Formula	Symmetry	System	Method	Remark	Result
SrS<sub>3</sub> (strontium sulfide)	Aea2, No. 41	-	vdW-DF3-opt2	-	calculated energy band gap 0.87 eV
W<sub>3</sub>MoS<sub>2</sub>Se<sub>6</sub>	P3m1, No. 156	-0.75% biaxial strain in the (0001) plane	GFN1-xTB (tight binding)	doubtful: it relaxed to a cell whose proportions differ from the given one's by over 8%	softest optical mode frequency at q = 0 (negative if unstable) 15.57 cm-1
Re<sub>4</sub>S<sub>4</sub>Te<sub>3</sub>Se	R3m, No. 160	-	HSE06	-	mean atomic volume 20.5 Å^3/atom
W<sub>3</sub>Ta<sub>2</sub>C<sub>5</sub> (tungsten tantalum carbide)	P-6m2, No. 187	on the lattice of W3Mo2C5	r2SCAN-L	-	average DOS within approximately ±0.2 eV of the Fermi level 0.419 states/eV per atom
3R-YCuO<sub>2</sub>	-	+2.4% biaxial strain in the (0001) plane	PBEsol	-	out-of-plane strain normal to (0001) -1.555 %
CsRbCa<sub>2</sub>As<sub>2</sub> (cesium rubidium calcium arsenide)	P4mm, No. 99	-	PBEsol	-	heat of formation -0.87 eV per atom
Sr<sub>4</sub>ZnCuO<sub>6</sub> (strontium zinc copper oxide)	C2/m, No. 12	-	AM05	-	largest atomic spin magnetic moment 0.438 μ_B
KSrP (potassium strontium phosphide)	R-3m, No. 166	-	r²SCAN	-	electron effective mass m* 0.25 m_e
BeZn<sub>3</sub>S<sub>4</sub> (beryllium zinc sulfide)	P-43m, No. 215	-	WC	-	hole effective mass (harmonic mean over directions) 0.447 m_e
CuIn<sub>2</sub>Cl<sub>4</sub> (copper indium chloride)	C2/m, No. 12	-	r2SCAN+rVV10	-	D<sub>calc</sub> 4.318 g/cm3; average nearest-neighbor distance 2.487 Å; a-axis lattice constant 11.88 Å; unit-cell parameter b 4.466 Å; unit cell dimension c 8.206 Å; angle between the a and c axes of the conventional cell 129.8 degrees
SrCa2P2	P-3m1	-	r²SCAN	-	electron effective mass m* 0.74 m_e
CdHgZn<sub>2</sub>Te<sub>4</sub> (cadmium mercury zinc telluride)	Cm, No. 8	-1% uniaxial strain along [100]	HSE06	-	a-axis lattice constant 14.72 Å; unit-cell parameter b 4.489 Å; unit cell dimension c 7.822 Å; D<sub>calc</sub> 6.216 g/cm3; average nearest-neighbor distance 2.700 Å; distance from cadmium to the closest atom in its first coordination shell 2.816 Å
Cu2AgZn	P4mm	-	HISS	-	average DOS within approximately ±0.2 eV of the Fermi level 0.225 states/eV per atom; mean Fermi velocity ⟨v<sub>F</sub>⟩ 13.49 10⁵ m/s
Ba<sub>6</sub>InGaO<sub>10</sub> (barium indium gallium oxide)	I-42m, No. 121	-1.5% biaxial strain in the (001) plane	r²SCAN	-	out-of-plane strain normal to (001) 1.295 %
Cs<sub>2</sub>Cd<sub>2</sub>SSe<sub>2</sub>	C2/m, No. 12	+2% biaxial strain in the (100) plane	r²SCAN	without LO-TO splitting	maximum zone-center phonon frequency (no LO-TO splitting) 332 cm-1
Sr2MgSb2	Cmc21	-	PBEsol	-	mean atomic volume 33.0 Å^3/atom